Computed values

Crystal	Case	Functional	Remark	O 1s binding energy (referenced to the vacuum level of the adsorbate-free surface, calibrated to one measured line) [eV]	Oxygen 1s core-electron binding energy shift (ΔCEBE) from the same level in the substrate [eV]
α-cristobalite SiO2(101) with 4.9 single silanols per nm²	surface O atom (bonded to H and Si, and to Hf of the adsorbate; donating an H bond to Br; 0.3 Å below the adsorbate-free surface's top heavy atom) beside intact adsorbed HfBr4, coverage 0.61 per nm²	PBEsol ΔSCF on r2SCAN+rVV10 geometries	its lab check passed, but had no case like this	538.88	0.93